Calculated properties

ReBr5 (P-1) by r2SCAN+rVV10 => mean Bader basin volume (Re) 14.4 Å³, mean Bader basin volume (Br) 31.2 Å³